formula & space group & system & functional & remark & valence band maximum below the vacuum level [eV] \\
\hline
lanthanum indate & P21/m, monoclinic & (010) surface plane, film 6.1 angstroms in thickness & HISS+SOC & - & 6.57 \\
cesium sodium vanadium oxide (Cs2NaVO4) & P21/m, monoclinic & (010) surface plane, film 9.2 angstroms in thickness & r²SCAN+D3(BJ) & - & 5.34 \\
magnesium lead sulfide (MgPb3S4) & R-3m, rhombohedral & (11-20) surface plane, film 10.1 angstroms in thickness & DFT-HSE06 & - & 4.83 \\
In3PSb2 & Cm, monoclinic & (010) surface plane, film 6.7 angstroms in thickness & DFT-HSE06 & - & 4.96 \\
calcium magnesium sulfide (CaMgS2) & - & thin (001)-oriented layer, ~8 Å thick, indexed on the ordered crystal's axes, outermost Mg replaced by Cd & DFT-PBEsol & - & 5.17 \\
cadmium zinc oxide (Cd4ZnO5) & R3m, rhombohedral & (11-20) surface plane, film 3.5 angstroms in thickness & DFT-PBEsol & - & 5.41 \\
bismuth(III) telluride & - & atomically thin sheet & HLE16 & - & 6.53 \\
GeSiO4 & Cmmm, orthorhombic & (010) surface plane, film 15.3 angstroms in thickness & HSEsol & - & 8.94 \\
Cu2CdGeSSe3 & Cm & (010) surface, 8.0 Å film & r²SCAN+D3(BJ) & - & 5.57 \\
cesium palladium hydride (Cs2PdH2) & Pnnm, orthorhombic & (001) surface plane, film 10.8 angstroms in thickness & HISS+SOC & - & 3.30 \\
BiAs3Se6 & P21/m, monoclinic & (100) surface plane, film 21.9 angstroms in thickness & EV93 & - & 4.81 \\
dicalcium manganate & - & thin (010)-oriented layer, roughly 14 angstroms thick, using the ordered phase's crystallographic axes & DFT-PBEsol & - & 4.00 \\
PtTeSe4 & - & neutral selenium monovacancy (next to 1 Pt and 2 Te) in a sheet, 36-atom simulation cell & HSEsol & - & 5.62 \\
KLaS2 & R-3m & (11-20) surface, 4.2 Å film & DFT-r2SCAN & - & 4.95 \\
barium aluminum telluride (BaAl2Te4) & P4/nbm, tetragonal & (100) surface plane, film 8.4 angstroms in thickness & BEEF-vdW & - & 5.79 \\
Pb3S2Te & C2/c, monoclinic & (010) surface plane, film 19.5 angstroms in thickness & DFT (LDA) & - & 4.84 \\
pyrite-type FeTe2 & Pa-3 & (001) surface, 15.4 Å film & DFT-PBEsol & - & 4.65 \\
rubidium potassium phosphide (RbK5P2) & P3m1, trigonal & (11-20) surface plane, film 14.1 angstroms in thickness & DFT-r2SCAN & - & 2.16 \\
RhTeBr & P3m1, trigonal & atomically thin sheet, 2-layer & HSE06+D3(BJ) & doubtful & 5.26 \\
calcium hafnium oxide (Ca2HfO4) & Pbam, orthorhombic & (100) surface plane, film 8.5 angstroms in thickness & DFT-r2SCAN & - & 5.82 \\
indium gallium phosphide (InGa4P5) & I-4m2, tetragonal & (100) surface plane, film 5.9 angstroms in thickness & DFT-HSE06 & - & 5.66 \\
Pb4SnSSe4 & I4/m, tetragonal & (100) surface plane, film 19.1 angstroms in thickness & EV93 & - & 4.07 \\
YZnAsO & R-3m & (11-20) surface, 7.8 Å film & SOGGA & - & 4.11 \\
barium nickel germanide (BaNiGe) & Pnma, orthorhombic & (010) surface plane, film 4.2 angstroms in thickness & HISS+SOC & - & 2.71 \\
thortveitite-type cobalt(II) pyrophosphate & - & (110) surface plane, film 5.0 angstroms in thickness & DFT-HSE06 & - & 7.78 \\
As2Se3 & - & S substituting for Se (3-fold site) in a sheet, 1 in 27 & r²SCAN+D3(BJ)-ATM & - & 5.45 \\
lanthanum platinum iodide (LaPtI) & - & atomically thin sheet & r²SCAN+D3(BJ) & - & 5.36 \\
V2O5 & P21/c & sheet, 1 layer & r²SCAN+rVV10 & - & 9.16 \\
InGaS2Se & Cm, monoclinic & (010) surface plane, film 3.8 angstroms in thickness & DFT-HSE06 & - & 6.67 \\
TeAsI & P21/m, monoclinic & atomically thin sheet, 2-layer & PBEsol+D3(BJ) & - & 5.44 \\
aluminum selenide (Al2Se5) & C2/m, monoclinic & atomically thin sheet, 1 monolayer & TASK & - & 5.65 \\
high-pressure uranyl oxide & - & (100) surface plane, film 5.2 angstroms in thickness & DFT-PBEsol & - & 7.80 \\